First-principles data

formula; space group; functional; result; observed
Li2Ni2O5Ti; P-1, no. 2; r2SCAN+U; "crystallographic density Dx 4.78 g/cm^3; energy relative to competing phases 19 meV/atom"; -
BiInPbS3; P3m1, no. 156; r2SCAN+rVV10; "crystallographic density Dx 6.70 g/cm^3; energy relative to competing phases 133 meV/atom; E_coh per atom 3.41 eV/atom"; -
LiMg2Sn; Fm-3m; r²SCAN; "crystallographic density Dx 3.39 g/cm^3; energy relative to competing phases 143 meV/atom; E_coh per atom 2.22 eV/atom; density of states at the Fermi energy 0.47 per eV per atom"; -
Mn3S2Se; Immm, no. 71; r2SCAN+rVV10; "crystallographic density Dx 4.76 g/cm^3; energy relative to competing phases 27 meV/atom; E_coh per atom 4.23 eV/atom"; -
BrCa2F2; I4/mmm, no. 139; optB86b-vdW; "crystallographic density Dx 3.14 g/cm^3; energy relative to competing phases 63 meV/atom; density of states at the Fermi energy 0.11 per eV per atom"; -
InKNi3S2; R-3m, no. 166; r²SCAN; "crystallographic density Dx 4.50 g/cm^3; E_coh per atom 3.87 eV/atom; density of states at the Fermi energy 0.128 per eV per atom"; -
NbO2(ClO2); C2; r2SCAN+rVV10; "crystallographic density Dx 3.52 g/cm^3; energy relative to competing phases 260 meV/atom; E_coh per atom 4.75 eV/atom"; -
O3PoSr; Pnma, no. 62; r2SCAN+rVV10; "crystallographic density Dx 7.32 g/cm^3; energy relative to competing phases -11 meV/atom; E_coh per atom 4.61 eV/atom"; -
Ca3Nb8O24Sr4; Pm, no. 6; r²SCAN; "crystallographic density Dx 5.27 g/cm^3; energy relative to competing phases 41 meV/atom; E_coh per atom 6.50 eV/atom; density of states at the Fermi energy 0.25 per eV per atom"; -
O8SiSn6; F-43m, no. 216; r2SCAN+rVV10; "crystallographic density Dx 5.30 g/cm^3; energy relative to competing phases 68 meV/atom; E_coh per atom 4.94 eV/atom"; -
Ga3IrS2Te; Cm, no. 8; r2SCAN+rVV10; "crystallographic density Dx 7.08 g/cm^3; energy relative to competing phases 43 meV/atom; E_coh per atom 4.21 eV/atom"; -
AcCuO3; Pm-3m, no. 221; r²SCAN; "crystallographic density Dx 9.38 g/cm^3; energy relative to competing phases -76 meV/atom; E_coh per atom 5.47 eV/atom; density of states at the Fermi energy 0.07 per eV per atom"; -
SrGaF; Cmcm; r²SCAN; "crystallographic density Dx 4.48 g/cm^3; energy relative to competing phases 136 meV/atom; E_coh per atom 4.12 eV/atom; density of states at the Fermi energy 0.21 per eV per atom"; -
C2LuMo; P63/mmc, no. 194; r²SCAN; "crystallographic density Dx 10.35 g/cm^3; E_coh per atom 6.67 eV/atom; density of states at the Fermi energy 0.51 per eV per atom"; -
vacancy-ordered double perovskite Br6HfRb2; Fm-3m, no. 225; r2SCAN+rVV10; "crystallographic density Dx 4.66 g/cm^3; energy relative to competing phases -83 meV/atom; E_coh per atom 3.78 eV/atom"; -
Nb4WSnC4; P-6m2; r²SCAN; "crystallographic density Dx 9.38 g/cm^3; energy relative to competing phases 109 meV/atom; E_coh per atom 7.17 eV/atom; density of states at the Fermi energy 0.32 per eV per atom"; -
Cl5NaZn2; P21, no. 4; r2SCAN+rVV10; "crystallographic density Dx 2.72 g/cm^3; energy relative to competing phases 49 meV/atom; E_coh per atom 2.94 eV/atom"; -
TlCl (thallium chloride); Cmcm, no. 63; optB86b-vdW; "crystallographic density Dx 6.64 g/cm^3; energy relative to competing phases 7 meV/atom"; TlCl (Pm-3m): density 7 g/cm³ (288 to 298 K)
ThNBr; P4/nmm; r2SCAN+rVV10; "crystallographic density Dx 8.52 g/cm^3; energy relative to competing phases -339 meV/atom; E_coh per atom 6.48 eV/atom"; -
As2Li3Y; P-3m1, no. 164; r²SCAN; "crystallographic density Dx 4.12 g/cm^3; energy relative to competing phases -6 meV/atom; E_coh per atom 3.59 eV/atom"; -
CsH3Si; R3m, no. 160; r²SCAN; "crystallographic density Dx 2.27 g/cm^3; energy relative to competing phases 67 meV/atom; E_coh per atom 2.66 eV/atom"; -
Be4SbI5; Pmm2; r2SCAN+rVV10; "crystallographic density Dx 4.70 g/cm^3; energy relative to competing phases 91 meV/atom; E_coh per atom 2.96 eV/atom"; -
PoTeTh2; Fm-3m, no. 225; r2SCAN+rVV10; "crystallographic density Dx 11.30 g/cm^3; energy relative to competing phases 8 meV/atom; E_coh per atom 5.51 eV/atom; density of states at the Fermi energy 0.41 per eV per atom"; -
N2ZnZr; R-3m, no. 166; r2SCAN+D4; "crystallographic density Dx 6.54 g/cm^3; energy relative to competing phases 129 meV/atom"; -
O6RbTe2Y; P21/c, no. 14; r²SCAN; "crystallographic density Dx 4.78 g/cm^3; energy relative to competing phases 23 meV/atom; E_coh per atom 4.66 eV/atom"; -
Co4Pa3Sn4Th; P-4m2, no. 115; r²SCAN; "crystallographic density Dx 10.42 g/cm^3; energy relative to competing phases 9 meV/atom; E_coh per atom 5.15 eV/atom; density of states at the Fermi energy 0.73 per eV per atom"; -
BiPd2Te; P-6m2, no. 187; r2SCAN+rVV10; "crystallographic density Dx 10.43 g/cm^3; energy relative to competing phases -7 meV/atom; E_coh per atom 3.85 eV/atom; density of states at the Fermi energy 0.46 per eV per atom"; -
ClGeI2Tl; Cc, no. 9; r2SCAN+rVV10; "crystallographic density Dx 5.28 g/cm^3; energy relative to competing phases 42 meV/atom; E_coh per atom 2.77 eV/atom"; -
AlKTe2; I4/mcm, no. 140; r²SCAN; "crystallographic density Dx 4.07 g/cm^3; energy relative to competing phases -68 meV/atom; E_coh per atom 3.21 eV/atom"; -
As2Bi2O12SnTi2; R3, no. 146; r²SCAN; "crystallographic density Dx 6.42 g/cm^3; E_coh per atom 4.96 eV/atom"; -
S3V; P21/m, no. 11; r²SCAN; "crystallographic density Dx 3.29 g/cm^3; energy relative to competing phases 42 meV/atom; E_coh per atom 4.15 eV/atom"; -
ilmenite-type lithium metaarsenate; -; r²SCAN; "crystallographic density Dx 4.54 g/cm^3; energy relative to competing phases -39 meV/atom; E_coh per atom 4.31 eV/atom"; LiAsO3 (C2/c): density 3.66 g/cm³ (single crystal, pycnometry)